{"formula": "Nb3N2", "sg": "R-3c", "xc": "rev-vdW-DF2", "calculated band gap [eV]": 0.0}
{"formula": "two-layer pseudowollastonite (calcium metasilicate)", "sg": "C2/c, No. 15", "xc": "HSE", "calculated band gap [eV]": 6.5}
{"formula": "SrDy2O4", "sg": "Pnma, No. 62", "xc": "PBE0", "remark": "4f levels left out", "calculated band gap [eV]": 6.0}
{"formula": "Fe2Ir", "sg": "Cmcm, No. 63", "xc": "r²SCAN", "calculated band gap [eV]": 0.0}
{"formula": "Zn2SnSiP4", "sg": "I-4, No. 82", "xc": "an optimally tuned hybrid with spin-orbit coupling", "calculated band gap [eV]": 2.0}
{"formula": "Ba2HgSe3", "sg": "Pnma, No. 62", "xc": "r2SCAN+rVV10", "calculated band gap [eV]": 1.4}
{"formula": "CaCd2Te3", "sg": "Cc, No. 9", "xc": "HSE", "calculated band gap [eV]": 2.3}
{"formula": "MgIn2Te4 (magnesium indium telluride)", "sg": "I-4, No. 82", "xc": "r2SCAN+rVV10", "calculated band gap [eV]": 1.7}